| Crystal | Space group | Case | Functional | Largest long-lived d-shell local moment in the paramagnetic state [μ_B] | Highest instantaneous on-site magnetic moment of the d electrons [μ_B] |
|---|---|---|---|---|---|
| Ni2SiO4 | Fd-3m | P substituting for Ni, 1 in 8 | PBEsol+DMFT | 1.892 | 1.925 |
| ScCoP (scandium cobalt phosphide) | #62 | (010) surface plane, 7.4 Å slab | PBEsol+DMFT | 0.168 | 1.402 |